With LDA, we obtain for Ga4Se3S (Pm) (remark: doubtful: it includes the strain energy of another functional's geometry) an energy difference ΔE with respect to the Cm arrangement having 39% dissimilar-atom pairs of 0.300 meV per atom.